Task: estimate the r2SCAN+rVV10 result for a surface Si atom (bonded to H and 3 Si, and to B of the adsorbate; level with the adsorbate-free surface's top heavy atom) beside intact adsorbed BH3 on Si(111), with one H on each top Si atom (coverage 0.87 per nm²).
Answer: bond length d(Si-H) 1.66 Å, shortest Si–Si bond 2.35 Å, longest Si–Si bond length 2.37 Å and length of the Si-B bond to the adsorbed species 2.22 Å